Simulation summary

Task: estimate the r2SCAN on HSE06 geometries result for a zirconium–hydrogen defect pair (Zr_Al–H_i) in AlN (charge +1, spin 1/2, about Cs symmetry, nucleus: Al with 4 N at 1.88 to 1.90 Å, 3.63 Å from the atom with the most spin) (remark: this charge is never the stable one; the isotropic part lacks core polarization).
Answer: ²⁷Al isotropic hyperfine coupling constant 9.14 MHz and ²⁷Al dipolar hyperfine coupling b (A∥ = a_iso + 2b) 0.88 MHz